{"formula": "Fr3K(TeO3)2", "sg": "P-3m1, #164", "xc": "r²SCAN+rVV10", "mean Bader atomic volume of francium [Å^3]": 39.8, "mean Bader atomic volume of potassium [Å^3]": 19.1, "mean Bader atomic volume of tellurium [Å^3]": 26.6, "mean Bader atomic volume of oxygen [Å^3]": 18.2}
{"formula": "GaV2O6", "sg": "Cm, #8", "xc": "r²SCAN+U", "magnetic polarization J [T]": 0.10}
{"formula": "K2HfSi3O9", "sg": "P63/m", "xc": "DFT-r2SCAN", "energy separation ΔE to the next valence band [eV]": 0.00}
{"formula": "Rh2SiSb", "sg": "P21/m, #11", "xc": "DFT-r2SCAN", "formation energy [eV/atom]": -0.65}
{"formula": "Mg2MnPt9", "sg": "P4/mmm", "xc": "DFT-r2SCAN", "N_3d(E_F) of Mn in states/(eV·Mn atom)": 0.26, "N_5d(E_F) of Pt in states/(eV·Pt atom)": 0.84}
{"formula": "Sr2SnN2", "sg": "Cmce, #64", "xc": "DFT-r2SCAN", "DOS at the Fermi level [per eV per atom]": 0.048}
{"formula": "MgNiO2", "sg": "I41/amd, #141", "xc": "DFT-HSE06", "largest sphere-integrated Ni moment magnitude [μB]": 1.68}
{"formula": "FePd6Sb", "sg": "P4/mmm", "xc": "DFT-r2SCAN", "mean Bader atomic volume of iron [Å^3]": 11.0, "mean Bader atomic volume of palladium [Å^3]": 15.7, "mean Bader atomic volume of antimony [Å^3]": 17.0}
{"formula": "Tl3AcNp2Te6", "sg": "C2/m, #12", "xc": "r²SCAN+rVV10", "magnetic polarization J [T]": 0.21}
{"formula": "ordered MoTe1.5S0.5", "sg": "P3m1, #156", "xc": "r²SCAN+rVV10 shifted to the HSE06 gap", "static refractive index n(0)": 3.91, "ε_inf": 15.3, "refractive index at 589 nm": 5.24, "static electronic birefringence": 0.834, "optical birefringence at 589 nm": 1.729, "optical absorption edge at 1 μm⁻¹ (direct transitions only) [eV]": 1.48}
{"formula": "ZrPt2Zn", "sg": "Fm-3m, #225", "xc": "DFT-r2SCAN", "N_4d(E_F) of Zr in states/(eV·Zr atom)": 0.68, "N_5d(E_F) of Pt in states/(eV·Pt atom)": 0.31, "N_3d(E_F) of Zn in states/(eV·Zn atom)": 0.006}
{"formula": "C6H15NO4", "sg": "C2, #5", "xc": "DFT-HSE06", "calculated band gap [eV]": 6.39}
{"formula": "Mg6Ir5In", "sg": "Cmmm, #65", "xc": "DFT-r2SCAN", "DOS at the Fermi level [per eV per atom]": 0.29}
{"formula": "Ca3Ni2Sn3", "sg": "Cmcm, #63", "xc": "DFT-r2SCAN", "N_3d(E_F) of Ca in states/(eV·Ca atom)": 0.46, "N_3d(E_F) of Ni in states/(eV·Ni atom)": 0.72, "N_5s(E_F) of Sn in states/(eV·Sn atom)": 0.037, "N_5p(E_F) of Sn in states/(eV·Sn atom)": 0.69}
{"formula": "Sr3Pd3Si2", "sg": "Pnma, #62", "xc": "DFT-r2SCAN", "EFG tensor eigenvalue V_zz for Si [×10²¹ V/m²]": 1.46, "(V_xx − V_yy)/V_zz at the Si site": 0.92}
{"formula": "Y8CTe3S3", "sg": "R-3m, #166", "xc": "DFT-HSE06", "calculated fundamental gap including spin–orbit effects [eV]": 0.00}